InAl2B2BiSb4 [Imm2], +0.75% shear strain between [001] and [100] by PBEsol => electronic density of states near the Fermi level (within about 0.2 eV) 0.129 states/eV per atom, strain energy 0.173 meV/atom, shear component of the stress tensor 0.296 GPa
TaNi6Cd [P4/mmm] by r2SCAN-L => electronic density of states near the Fermi level (within about 0.2 eV) 0.871 states/eV per atom
ScRhIn5 [P4/mmm], +1% uniaxial strain along [100], other dimensions held by r2SCAN => electronic density of states near the Fermi level (within about 0.2 eV) 0.306 states/eV per atom, strain energy 0.908 meV/atom, tension-positive uniaxial stress 1.400 GPa
Hf5Cd3 [P4/mmm] by r2SCAN => electronic density of states near the Fermi level (within about 0.2 eV) 0.602 states/eV per atom